TiPtS2Se2, sheet
functional: PBEsol
mean distance to the nearest neighbour: 2.438 Å
height between the outermost atoms: 3.175 Å
lattice constant a: 3.515 Å
lattice constant b: 5.828 Å
mean distance from the Ti site to its 6 nearest neighbours: 2.505 Å